Formula & Space group & System & Theory & Result & lab value \\
\hline
FeCrSiGe & P21 & +0.5% biaxial strain in the (100) plane & DFT (PBEsol) & density of states within about 0.2 eV of the Fermi level 0.864 states/eV per atom; spin polarisation near the Fermi level -14.55 %; largest spin moment on one atom 0.764 μB; energy relative to the unstrained cell 0.616 meV/atom; mean in-plane stress, positive in tension 1.895 GPa & - \\
orthorhombic WVN$_{2}$ & Pmma, No. 51 & - & PET-OMat-S (machine-learned potential) & bulk modulus 339 GPa & - \\
wurtzite CdSe & - & - & GW (G₀W₀@PBE) & computed smallest direct gap 1.149 eV & band gap 1.7 eV (bulk) \\
orthorhombic Ta$_{2}$O$_{5}$ & Pbam, No. 55 & - & DFT (PBEsol) & mean electron effective mass 0.69 electron masses & - \\